Simulation summary

With r2SCAN, we obtain for an O atom (bonded to 3 In; 3.63 Å from the defect) at interstitial H (charge -1; as a hydroxyl; nearest metals In at 2.5 Å, Ga at 2.6 Å, In at 2.6 Å, In at 2.7 Å and In at 3.3 Å) in amorphous In-Ga oxide (In:Ga = 2:1) (remark: such values missed their lab check; a learned potential made the glass; metals trap two of the electrons, and in HSE06 such forms are almost never as stable as charge +1) a quadrupole coupling C_Q of ¹⁷O of 5.50 MHz and a field-gradient asymmetry η of 0.26.
Calculations on an O atom (bonded to 3 Ga; 3.36 Å from the defect) at an O vacancy (charge +2; the missing O was bonded to 3 Ga; nearest metals Ga at 2.6 Å, Ga at 2.7 Å, Ga at 2.8 Å, Ga at 3.0 Å and Ga at 3.4 Å) in amorphous Ga-Zn mixed oxide with a molar Ga-to-Zn ratio of 5:1 with HSE06 on r2SCAN geometries (remark: such values missed their lab check; a learned potential made the glass) yield a quadrupole coupling C_Q of ¹⁷O of 5.24 MHz.
With LAK on r2SCAN geometries, we obtain for an O atom (bonded to 3 Ga; 3.46 Å from the defect) at an O vacancy with one H 2.2 Å away (charge -1; as H on metal; the missing O was bonded to 3 Ga; the metals nearest to the vacant site are Ga at 1.5 Å, Ga at 1.6 Å, Ga at 2.2 Å, In at 3.2 Å and Ga at 3.4 Å) in amorphous In-Ga mixed oxide with a molar In-to-Ga ratio of 1:5 (remark: such values missed their lab check; a learned potential made the glass; metals trap two of the electrons, and in HSE06 such forms are almost never as stable as charge +1) a quadrupole coupling C_Q of ¹⁷O of 4.88 MHz.
With r2SCAN, we obtain for an O atom (bonded to 1 In, 2 Ga and 1 Zn; 3.85 Å from the defect) at interstitial H (charge +1; as a hydroxyl; nearest metals Ga at 2.4 Å, Ga at 2.6 Å, In at 2.7 Å, Ga at 2.8 Å and Ga at 3.0 Å) in amorphous In-Ga-Zn-O (In:Ga:Zn = 2:3:1) (remark: such values missed their lab check; a learned potential made the glass; the sign means little, as η is near 1) a quadrupole coupling C_Q of ¹⁷O of 2.23 MHz and a field-gradient asymmetry η of 0.98.
With r2SCAN, we obtain for an O atom (bonded to 4 In at 2.16 to 2.21 Å) in amorphous In-Zn mixed oxide with a molar In-to-Zn ratio of 1:2 (no defects, quench #3) (remark: such values missed their lab check; a learned potential made the glass; the sign means little, as η is near 1) a quadrupole coupling C_Q of ¹⁷O of 1.15 MHz and a field-gradient asymmetry η of 0.96.
With r2SCAN, we obtain for an O atom (bonded to 1 In, 1 Ga and 1 Zn; 3.30 Å from the defect) at two interstitial H from a split H2 (charge 0; as one H on metal and a hydroxyl; the metals nearest to either H are Zn at 1.9 Å, In at 1.9 Å, Ga at 2.4 Å, In at 2.5 Å and Zn at 3.2 Å) in amorphous InGaZnO4 of low density (4.75 g/cm³) (remark: such values missed their lab check; a learned potential made the glass) a quadrupole coupling C_Q of ¹⁷O of 4.57 MHz and a field-gradient asymmetry η of 0.56.
Calculations on an O atom (bonded to 2 In and 1 Zn; to 3 In and 1 Zn without the defect; 2.89 Å from the defect) at an O vacancy holding one H (charge -1; as H on metal; the missing O was bonded to 1 In and 2 Zn; nearest metals Zn at 1.9 Å, Zn at 2.0 Å, In at 2.4 Å, In at 2.7 Å and Zn at 2.8 Å) in amorphous In-Ga-Zn oxide (In:Ga:Zn = 5:1:6) with r2SCAN (remark: such values missed their lab check; a learned potential made the glass; metals trap two of the electrons, and in HSE06 such forms are almost never as stable as charge +1) yield a quadrupole coupling C_Q of ¹⁷O of 2.10 MHz and a field-gradient asymmetry η of 0.65.
With r2SCAN, we obtain for an O atom (neighbours Zn at 1.86 Å (which has 2 O), Zn at 1.90 Å (4 O), Zn at 2.05 Å (4 O), Zn at 2.10 Å (4 O); 2.67 Å from the defect) at an O vacancy (charge 0; the missing O was bonded to 1 Ga and 3 Zn; nearest metals Zn at 1.4 Å, Ga at 1.7 Å, Zn at 2.5 Å, Zn at 2.7 Å and Zn at 2.8 Å) in amorphous Ga-Zn mixed oxide with a molar Ga-to-Zn ratio of 1:2 (remark: such values missed their lab check; a learned potential made the glass) a quadrupole coupling C_Q of ¹⁷O of -2.59 MHz and a field-gradient asymmetry η of 0.65.
Calculations on an O atom (bonded to 3 In and 2 Zn; to 3 In and 1 Zn without the defect; 3.93 Å from the defect) at an O vacancy (charge +2; the missing O was bonded to 2 In and 2 Zn; nearest metals Zn at 2.0 Å, In at 2.2 Å, Zn at 2.3 Å, In at 2.4 Å and In at 3.6 Å) in amorphous In-Zn oxide (In:Zn = 2:1) with r2SCAN (remark: such values missed their lab check; a learned potential made the glass; includes a lasting rearrangement of the glass) yield a quadrupole coupling C_Q of ¹⁷O of -1.68 MHz and a field-gradient asymmetry η of 0.86.
Calculations on an O atom (bonded to 1 Ga and 3 Zn; 3.31 Å from the defect) at interstitial H (charge -1; as a hydroxyl; nearest metals Ga at 2.5 Å, Ga at 2.5 Å, Ga at 2.6 Å, Ga at 3.0 Å and Ga at 3.1 Å) in amorphous Ga-Zn mixed oxide with a molar Ga-to-Zn ratio of 2:1 with HSE06 on r2SCAN geometries (remark: such values missed their lab check; a learned potential made the glass; metals trap two of the electrons; includes a lasting rearrangement of the glass) yield a quadrupole coupling C_Q of ¹⁷O of 2.98 MHz.
With LAK on r2SCAN geometries, we obtain for an O atom (bonded to 4 In; 3.22 Å from the defect) at interstitial H (charge -1; as a hydroxyl; nearest metals Zn at 2.5 Å, Ga at 2.7 Å, In at 2.7 Å, Zn at 2.7 Å and In at 2.9 Å) in amorphous In-Ga-Zn-O (In:Ga:Zn = 3:1:1) (remark: such values missed their lab check; a learned potential made the glass; it may ionize in a larger cell; metals trap two of the electrons, and in HSE06 such forms are almost never as stable as charge +1) a quadrupole coupling C_Q of ¹⁷O of 1.97 MHz.
Calculations on an O atom (bonded to 2 Ga; to 3 Ga without the defect; 3.41 Å from the defect) at an O vacancy (charge 0; the missing O was bonded to 4 Ga; nearest metals Ga at 1.2 Å, Ga at 1.7 Å, Ga at 2.2 Å, Ga at 2.5 Å and Ga at 3.5 Å) in Ga<sub>2</sub>O<sub>3</sub> with an amorphous structure with r2SCAN (remark: such values missed their lab check; a learned potential made the glass) yield a quadrupole coupling C_Q of ¹⁷O of 5.26 MHz and a field-gradient asymmetry η of 0.18.
Calculations on an O atom (bonded to 4 In; 2.94 Å from the defect) at an O vacancy (charge 0; the missing O was bonded to 4 In; nearest metals In at 1.7 Å, In at 2.0 Å, In at 2.5 Å, In at 2.9 Å and Zn at 3.7 Å) in amorphous In-Ga-Zn oxide (In:Ga:Zn = 10:1:1) with LAK on r2SCAN geometries (remark: such values missed their lab check; a learned potential made the glass) yield a quadrupole coupling C_Q of ¹⁷O of -1.94 MHz.
With LAK on r2SCAN geometries, we obtain for an O atom (bonded to 2 In and 2 Ga; 3.28 Å from the defect) at interstitial H (charge +1; as a hydroxyl; nearest metals Ga at 2.5 Å, In at 2.6 Å, Ga at 2.7 Å, Ga at 2.8 Å and In at 3.2 Å) in amorphous In-Ga mixed oxide with a molar In-to-Ga ratio of 1:2 (remark: such values missed their lab check; a learned potential made the glass) a quadrupole coupling C_Q of ¹⁷O of 3.04 MHz.
Calculations on an O atom (bonded to 2 Ga and 1 Zn; 3.06 Å from the defect) at an O vacancy (charge 0; the missing O was bonded to 2 Ga and 1 Zn; nearest metals Zn at 1.6 Å, Ga at 1.7 Å, Ga at 2.3 Å, Ga at 2.8 Å and Zn at 3.7 Å) in amorphous In-Ga-Zn-O (In:Ga:Zn = 1:2:1) with LAK on r2SCAN geometries (remark: such values missed their lab check; a learned potential made the glass) yield a quadrupole coupling C_Q of ¹⁷O of 5.37 MHz.
With r2SCAN, we obtain for an O atom (bonded to 1 In and 2 Ga; to 1 In, 2 Ga and 1 Zn without the defect; 3.23 Å from the defect) at interstitial H (charge -1; as H on metal; nearest metals In at 1.8 Å, In at 2.3 Å, Ga at 2.4 Å, Ga at 2.7 Å and Ga at 3.1 Å) in amorphous In-Ga-Zn-O (In:Ga:Zn = 1:3:2) (remark: such values missed their lab check; a learned potential made the glass; usually not the lowest form at this charge; includes a lasting rearrangement of the glass) a quadrupole coupling C_Q of ¹⁷O of 4.23 MHz and a field-gradient asymmetry η of 0.59.
With HSE06 on r2SCAN geometries, we obtain for an O atom (bonded to 2 In, 1 Ga and 1 Zn at 1.94 to 2.22 Å) in amorphous In-Ga-Zn oxide (In:Ga:Zn = 4:1:1) (defect-free, quenched sample 7) (remark: such values missed their lab check; a learned potential made the glass; the sign means little, as η is near 1) a quadrupole coupling C_Q of ¹⁷O of 2.98 MHz.
With r2SCAN, we obtain for an O atom (bonded to 1 In and 2 Ga at 1.81 to 2.34 Å) in amorphous In-Ga-Zn oxide (In:Ga:Zn = 3:2:1) (defect-free, quenched sample 8) (remark: such values missed their lab check; a learned potential made the glass) a quadrupole coupling C_Q of ¹⁷O of 5.28 MHz and a field-gradient asymmetry η of 0.70.
With LAK on r2SCAN geometries, we obtain for an O atom (bonded to 4 In; 3.17 Å from the defect) at an O vacancy with one H 2.3 Å away (charge -1; as H on metal; the missing O was bonded to 1 In and 2 Zn; the metals nearest to the vacant site are Zn at 1.5 Å, Zn at 1.6 Å, In at 1.8 Å, In at 3.0 Å and In at 3.7 Å) in amorphous In-Zn oxide (In:Zn = 5:1) (remark: such values missed their lab check; a learned potential made the glass; it may ionize in a larger cell; metals trap two of the electrons, and in HSE06 such forms are almost never as stable as charge +1) a quadrupole coupling C_Q of ¹⁷O of 1.76 MHz.
With HSE06 on r2SCAN geometries, we obtain for an O atom (bonded to 2 Ga and 1 Zn at 1.81 to 2.03 Å) in amorphous Ga-Zn mixed oxide with a molar Ga-to-Zn ratio of 1:1 (no defects, quench #5) (remark: such values missed their lab check; a learned potential made the glass) a quadrupole coupling C_Q of ¹⁷O of 5.40 MHz.
Calculations on an O atom (bonded to 2 Ga and 2 Zn at 1.89 to 2.20 Å) in amorphous In-Ga-Zn oxide (In:Ga:Zn = 1:4:1) (defect-free, quenched sample 8) with r2SCAN (remark: such values missed their lab check; a learned potential made the glass) yield a quadrupole coupling C_Q of ¹⁷O of -1.59 MHz and a field-gradient asymmetry η of 0.23.